Calculated properties

| compound | space group | theory | result |
|---|---|---|---|
| TaGeSi | P3_212, trigonal | r2SCAN meta-GGA | net moment 0.00 μB/atom |
| Li2Mn2OSe2 | I4/mmm, tetragonal | r2SCAN meta-GGA | calculated least direct gap 1.84 eV |
| Zr3Pd2CuAl3 | P-62m, hexagonal | r2SCAN meta-GGA | shear modulus 44 GPa; Young's modulus 120 GPa |
| CaCo2SbO6 | R3, rhombohedral | r2SCAN meta-GGA | density 5.56 g/cm³; energy above competing phases 129 meV/atom; cohesive energy 4.88 eV/atom |
| V2O3(OH) | Pm, monoclinic | r2SCAN+U+rVV10 | density 4.44 g/cm³; states at Fermi level 0.083 per eV per atom |
| FeC2N4H2 | Pnnm, orthorhombic | r2SCAN+rVV10 | density 2.45 g/cm³; energy above competing phases 180 meV/atom; cohesive energy 4.90 eV/atom |
| Rb3As7 | R3m, rhombohedral | HSEsol | net moment 0.00 μB/atom |
| Fe3ScO6 | R3, rhombohedral | r2SCAN meta-GGA | calculated band gap 1.52 eV |